Calculated properties

hydroxylated monoclinic HfO₂(1̄11) surface (2.3 terminal OH/nm², 2.3 bridging OH/nm²), Zr atom (in H2O2Zr; bonded to 2 O, and to 2 O of the surface) of the adsorbed product of the step O-H* + O-Zr(OH)3* → (O)2Zr(OH)2* + H2O (earlier: ZrCl4 binds at O-H and loses Cl as HCl, then H2O replaces the grafted group's Cl with OH, releasing HCl (three times)), coverage 0.76 per nm²
functional: HSE06 ΔSCF on r²SCAN+rVV10 geometries
remark: its lab check passed, but had no case like this; its calibration, in a metal, may not carry over; the product may have lower forms; less sure for a transition metal in a compound
core-level Zr 3d5/2 binding energy (from the vacuum level of the adsorbate-free surface, calibrated to one measured line): 187.00 eV

α-cristobalite SiO₂(101) at a hydroxyl coverage of 4.9 nm⁻² (one OH per silanol Si), reaction O-SiH2(NMe2)* + H2O → O-SiH2(OH)* + HNMe2 (co-reactant's ligand exchange; following O-H* + SiH2(NMe2)2 → O-SiH2(NMe2)* + HNMe2; the grafted Si is bonded to one O of the surface), 1.63 nm² cell
functional: transition-state theory on r²SCAN+rVV10
remark: this method missed its lab check on barriers
log10 of the rate of crossing the barrier in s⁻¹ (from the gas at 1 Torr, per free site, 100 °C): 2.1
log10 of the rate of crossing the barrier in s⁻¹ (from the gas at 1 Torr, per free site, 200 °C): 1.8
log10 of the rate of crossing the barrier in s⁻¹ (from the gas at 1 Torr, per free site, 300 °C): 1.6
log10 of the rate of crossing the barrier in s⁻¹ (from the gas at 1 Torr, per free site, 400 °C): 1.5
log10 of the rate constant of crossing the barrier in s⁻¹ (from the adsorbed state, 100 °C): 4.2
log10 of the rate constant of crossing the barrier in s⁻¹ (from the adsorbed state, 200 °C): 5.7